1. La2 O6 V1 Zn1 in R-3, rhombohedral, (11-20) surface, thickness t = 5.6 Å: r2SCAN+D3(BJ) (remark: doubtful: it includes the strain energy of another functional's geometry) γ_surf 1.13 J/m²